First-principles data

Within PBEsol on r²SCAN geometries, vacancy-mediated molybdenum diffusion in NbC (columbium carbide) (Fm-3m) (substituting for Nb, as a complex with a vacant Nb site) (remark: the same calculation in r2SCAN missed its lab check; the ideal crystal is unstable in this method) is found to have an activation energy for diffusion with a frozen-in vacancy concentration of 4.78 eV.

Within PBEsol on r²SCAN geometries, vacancy-mediated silver diffusion in TiSi₂ (titanium disilicide) (Fddd) (substitutional on the Si site, paired with V_Si, lattice parameters a < b < c) (remark: the same calculation in r2SCAN missed its lab check) is found to have an activation energy for diffusion with a frozen-in vacancy concentration of 0.50 eV.